DFT results

Compound; Space group; Theory; Remark; Result
Hf2N2Se; P63/mmc; DFT-PBEsol; without LO-TO splitting; highest-frequency Γ mode without LO–TO splitting 633 cm⁻¹
KIF; I4/mmm; PET-MAD-S 1.6 (machine-learned potential); -; E_f -2.01 eV per atom
KNa3C4N4; Pm; MGGAC; doubtful; me* 1.88 mₑ
TiWCoPt; Pmmm; rev-vdW-DF2; -; calculated Eg 0.00 eV